r²SCAN run on Cu in Fm-3m, in shear on (110) along [001], other stresses relaxed finished: distance between the Cu-Cu neighbours that the load stretches most (at 0% shear strain) = 2.527 Å, distance between the Cu-Cu neighbours that the load stretches most (at 1.4% shear strain) = 2.539 Å, distance between the Cu-Cu neighbours that the load stretches most (at 3.5% shear strain) = 2.559 Å, distance between the Cu-Cu neighbours that the load stretches most (at 7% shear strain) = 2.595 Å, distance between the Cu-Cu neighbours that the load stretches most (at 10.5% shear strain) = 2.634 Å, distance between the Cu-Cu neighbours that the load stretches most (at 14% shear strain) = 2.675 Å